Task: estimate the PBEsol result for PtMo₂Si₂ (No. 12).
Answer: density of states within about 0.2 eV of the Fermi level 0.776 states/eV per atom

Q: What does r2SCAN+SOC give for CSi₃ (No. 115)?
A: The density of states within about 0.2 eV of the Fermi level is 0.084 states/eV per atom.

Q: What does r²SCAN give for AlB2-type MgB₂ (No. 191)?
A: The density of states within about 0.2 eV of the Fermi level is 0.218 states/eV per atom and the mean Fermi velocity is 8.812 10⁵ m/s.

Task: estimate the LDA result for CuAgIrBr6 (R3).
Answer: density of states within about 0.2 eV of the Fermi level 1.024 states/eV per atom

Task: estimate the r²SCAN result for V3Cr2C2N3 (R3m) (remark: doubtful).
Answer: density of states within about 0.2 eV of the Fermi level 0.483 states/eV per atom, spin polarisation near the Fermi level 9.27 % and largest spin moment on one atom 2.688 μB

Q: What does rVV10 give for Mn₂CoGe (No. 123) (-3% biaxial strain in the (001) plane)?
A: The density of states within about 0.2 eV of the Fermi level is 0.906 states/eV per atom, the mean Fermi velocity is 2.173 10⁵ m/s, the spin polarisation near the Fermi level is -22.19 %, the largest spin moment on one atom is 2.120 μB, the magnetocrystalline anisotropy (positive for an easy axis) is 0.058 meV/atom and the magnetocrystalline anisotropy per volume (positive for an easy axis) is 0.788 MJ/m³.

Q: What does vdW-DF-cx give for Co₄PtPdNi₂ (No. 65) (at 10 GPa)?
A: The density of states within about 0.2 eV of the Fermi level is 1.091 states/eV per atom, the spin polarisation near the Fermi level is -70.85 % and the largest spin moment on one atom is 1.686 μB.

Q: What does HSE06 give for Pb₂HgZnSe₄ (No. 47)?
A: The density of states within about 0.2 eV of the Fermi level is 0.190 states/eV per atom.

Task: estimate the r²SCAN result for In2AlSe4 (I-4) (-1.5% biaxial strain in the (001) plane).
Answer: density of states within about 0.2 eV of the Fermi level 0.330 states/eV per atom, energy relative to the unstrained cell 0.924 meV/atom and mean in-plane stress, positive in tension -0.358 GPa

Q: What does PBEsol give for RuPtCuAl₃ (No. 25)?
A: The density of states within about 0.2 eV of the Fermi level is 0.762 states/eV per atom, the spin polarisation near the Fermi level is -16.21 % and the largest spin moment on one atom is 0.605 μB.

Q: What does MS-B86bl give for MgGe2 (R-3m)?
A: The density of states within about 0.2 eV of the Fermi level is 0.258 states/eV per atom and the mean Fermi velocity is 7.819 10⁵ m/s.

Task: estimate the rMS-RPBEl result for Ta3TiC2Pb2 (P3m1).
Answer: density of states within about 0.2 eV of the Fermi level 0.436 states/eV per atom

Task: estimate the TASK result for WHfS₄ (No. 187).
Answer: density of states within about 0.2 eV of the Fermi level 0.165 states/eV per atom

Task: estimate the r²SCAN result for SrFeAl₂ (No. 63) (remark: not the ground state).
Answer: density of states within about 0.2 eV of the Fermi level 0.541 states/eV per atom, spin polarisation near the Fermi level -14.57 % and largest spin moment on one atom 2.452 μB

Q: What does PBEsol give for YRuPO (No. 129) (+0.5% biaxial strain in the (001) plane)?
A: The density of states within about 0.2 eV of the Fermi level is 0.319 states/eV per atom, the energy relative to the unstrained cell is 0.626 meV/atom and the mean in-plane stress, positive in tension is 1.295 GPa.

Q: What does BLYP give for cubic Laves phase CaRh₂?
A: The density of states within about 0.2 eV of the Fermi level is 1.179 states/eV per atom.

Task: estimate the HSEsol+SOC result for Lu₂ZnSi₂ (No. 71).
Answer: density of states within about 0.2 eV of the Fermi level 0.473 states/eV per atom

Q: What does HSE06 give for rhombohedral Bi (R-3m) (+2.25% shear strain between [1-100] and [11-20]) (remark: doubtful: the k-mesh, or the interpolation on it, may be too coarse)?
A: The density of states within about 0.2 eV of the Fermi level is 0.050 states/eV per atom.

Task: estimate the vdW-DF result for CoPd5 (P-6m2) (+0.8% biaxial strain in the (0001) plane).
Answer: density of states within about 0.2 eV of the Fermi level 1.449 states/eV per atom, spin polarisation near the Fermi level -35.90 % and largest spin moment on one atom 1.990 μB

Q: What does r2SCAN+rVV10 give for TaNi₂Al₅ (No. 139)?
A: The density of states within about 0.2 eV of the Fermi level is 0.263 states/eV per atom.

Task: estimate the BEEF-vdW result for CrTa₂Se₄ (No. 12).
Answer: density of states within about 0.2 eV of the Fermi level 0.484 states/eV per atom, spin polarisation near the Fermi level 38.42 % and largest spin moment on one atom 3.187 μB

Q: What does PBEsol give for Mn₃CoSn₄ (No. 123)?
A: The density of states within about 0.2 eV of the Fermi level is 0.665 states/eV per atom, the spin polarisation near the Fermi level is -20.71 %, the largest spin moment on one atom is 3.154 μB, the magnetocrystalline anisotropy (positive for an easy axis) is -0.010 meV/atom, the magnetocrystalline anisotropy per volume (positive for an easy axis) is -0.100 MJ/m³ and the orbital moment of the most magnetic element is 0.040 μB.

Q: What does PBEsol+D3 give for BaAs (P63/mmc)?
A: The density of states within about 0.2 eV of the Fermi level is 0.737 states/eV per atom and the mean Fermi velocity is 3.147 10⁵ m/s.

Q: What does BEEF-vdW give for FeRu₂Co₂Pt₄ (No. 8)?
A: The density of states within about 0.2 eV of the Fermi level is 1.352 states/eV per atom, the spin polarisation near the Fermi level is -8.73 % and the largest spin moment on one atom is 2.840 μB.